ReSi on top of Si(111), with Ir segregated at the interface / r²SCAN / specific interface energy γi 0.31 J/m²
NiAs(10-11)/In2Ge2O7(111) stack / r²SCAN+rVV10 (remark: this method failed a lab check: work of separation) / work of interfacial separation 1.28 J/m²
TiC on top of β-Ga2O3(001) / r²SCAN / specific interface energy γi 0.31 J/m²
crystalline WN/a-Al2O3 stack, with 7 interfacial O atoms per nm² / r²SCAN (remark: a learned potential made the glass) / vacuum WF of the gate electrode with the dielectric removed 6.393 eV
Bi(0001)/BaAgP(0001) stack / r²SCAN+rVV10 (remark: this method failed a lab check: work of separation) / work of interfacial separation 0.60 J/m²
NbP(103)/YAg(110) stack / r²SCAN+rVV10 / work of interfacial separation 2.51 J/m² / shortest nearest-neighbor distance across the interface 2.41 angstrom / contact potential across the interface 1.64 eV
Ge/Si(111) heterostructure with an interfacial Ge or Si atom replaced by Sn, areal density 1.95 × 10¹⁴ cm⁻² / HSE / E(impurity at interface) − E(impurity in bulk Si) -0.07 eV / E(impurity at interface) − E(impurity in bulk Ge) -0.10 eV / transfer energy from bulk Si to bulk Ge 0.03 eV / band offset shift (Ge − Si) -0.01 eV
Mo2GaC(0001)/TaO2(110) stack / r²SCAN+rVV10 / work of interfacial separation 2.99 J/m² / shortest nearest-neighbor distance across the interface 1.97 angstrom / contact potential across the interface 0.48 eV